DFT results

GaInCdTeSe₃ [P1, no. 1] / r2SCAN+rVV10 / Cd 4d electron count per atom (filled states): 10 / barycentre of the filled part of the Cd 4d band referenced to the valence band edge Ev: -8.00 eV / In 5s electron count per atom (filled states): 1.0 / barycentre of the filled part of the In 5s band referenced to the valence band edge Ev: -5.77 eV / In 5p electron count per atom (filled states): 1.6 / Ga 4s electron count per atom (filled states): 1.1
Ga₃InAu₄Sr₂ [P4̄m2, no. 115] / r2SCAN / elastic modulus c11: 110 GPa / elastic modulus c12: 41.2 GPa / elastic modulus c13: 66.6 GPa / elastic modulus c33: 111 GPa / elastic modulus c44: 27.2 GPa / elastic modulus c66: 19.7 GPa